amorphous HfO2 with 6.7 OH per nm², Cl atom (bonded to Si, and to Hf of the surface; one of 2 alike) of intact adsorbed SiMeCl3, coverage 0.84 per nm² / PBEsol ΔSCF on r2SCAN+rVV10 geometries (remark: not checked against measurements; one small patch, and a learned potential made the glass; at best metastable, as a reacted form is lower; a bond of the surface opens) / core-level Cl 2p3/2 binding-energy shift (relative to Cl bonded to Si in gaseous SiMeCl3): -2.86 eV
α-cristobalite SiO2(101) with 4.9 single silanols per nm², Cl atom (in CH3AlClO3; bonded to Al; accepting an H bond from O) of the adsorbed product of the step O-AlMeCl* + O3 → O-AlCl(CH2-OOOH)* (earlier: AlMe2Cl monomer binds at O-H and loses Me as CH4), coverage 0.61 per nm² / HSE06 ΔSCF on r2SCAN+rVV10 geometries (remark: not checked against measurements; the product may have lower forms) / core-level Cl 2p3/2 binding-energy shift (relative to Cl bonded to Al in gaseous AlMe2Cl): -0.42 eV